DFT results

Within r2SCAN+rVV10, orthorhombic Sr5Ge2Te2 (space group Cmce) is found to have an electron density-of-states effective mass of 1.8 m₀, an effective density of states for electrons at room temperature of 6.1e+19 cm^-3, an energy separation between the two lowest conduction bands of 0.00 eV, a mh* of 0.86 m₀, a density-of-states mass md* for holes of 3.7 m₀ and a NV (300 K) of 1.8e+20 cm^-3.

hexagonal Nb3IrS6 (space group P6322) was studied in r2SCAN meta-GGA, where its bulk modulus B equals 115 GPa.

orthorhombic CuPtTa (space group Imm2) was studied in r2SCAN meta-GGA, where its volume equals 14.8 Å^3/atom.

trigonal AuAg2La6 (space group P-3m1) was studied in r2SCAN meta-GGA, where its mean net atomic charge of La from Bader analysis equals 0.76 e, its mean net atomic charge of Ag from Bader analysis equals -1.50 e and its mean net atomic charge of Au from Bader analysis equals -1.53 e.

Within r2SCAN meta-GGA, orthorhombic RhMnAs2 (space group Pmn21) is found to have a manganese electric field gradient (Vzz) of -2.97 ×10²¹ V/m², a manganese electric field gradient (EFG) asymmetry parameter of 0.57, a magnitude of the Mn quadrupole coupling constant of 23.7 MHz, a highest nuclear quadrupole resonance frequency of manganese of 6.73 MHz, a rhodium electric field gradient (Vzz) of -1.98 ×10²¹ V/m² and a rhodium electric field gradient (EFG) asymmetry parameter of 0.00.

tetragonal V2Pu3N6 (space group I4/mmm) was studied in r2SCAN meta-GGA, where its V local moment equals 0.26 μ_B.

tetragonal SnLa5Si2 (space group I4/mcm) was studied in r2SCAN meta-GGA, where its formation enthalpy equals -0.74 eV per atom.

Ti6PtC4 (space group Cmcm) was studied in r2SCAN meta-GGA, where its plasma frequency equals 2.99 eV, its √⟨v_F²⟩ equals 3.50 ×10⁵ m/s, its ρ0λ product equals 21.2 ×10⁻¹⁶ Ω m², its smallest principal plasma frequency equals 1.70 eV, its maximum plasma frequency equals 4.21 eV and its electrical resistivity times electron mean free path (ρ·λ) for transport along the best axis equals 11.1 ×10⁻¹⁶ Ω m².

Y5PtGa2 (space group Pbam) was studied in r2SCAN meta-GGA, where its bandwidth of hyperbolic dispersion equals 0.00 eV and its average interband ε₂ between 800 and 2500 nm equals 34.

Within r2SCAN meta-GGA, orthorhombic Ga2Pt5Fe (space group Cmmm) is found to have a largest local spin moment inside an integration sphere of 3.35 μ_B.

tetragonal Ga4MnHgS8 (space group P-4) was studied in r2SCAN meta-GGA, where its minimum Ga–S interatomic distance equals 2.28 angstrom, its minimum Mn–S interatomic distance equals 2.44 angstrom and its minimum Hg–S interatomic distance equals 2.55 angstrom.

CoRh3Ir12 (space group P4/mmm) was studied in r2SCAN meta-GGA, where its D(EF) equals 0.89 per eV per atom.

La5Sc (space group R32) was studied in r2SCAN meta-GGA, where its ρ × λ (worst axis) equals 43.3 ×10⁻¹⁶ Ω m².

Within r2SCAN meta-GGA, monoclinic InPt2PdBa8 (space group P2/m) is found to have a mean net atomic charge of Ba from Bader analysis of 0.95 e, a mean net atomic charge of Pd from Bader analysis of -1.76 e, a mean net atomic charge of Pt from Bader analysis of -1.91 e and a mean net atomic charge of In from Bader analysis of -2.05 e.

Within r2SCAN meta-GGA, monoclinic In5Co2Sc4 (space group P2/m) is found to have a magnetization of 0.051 T and a spin polarization ratio at the Fermi level of 3 %.

Within r2SCAN+rVV10, tetragonal Pa2LiRbTe5 (space group I4/mcm) is found to have a formation enthalpy of -1.15 eV per atom.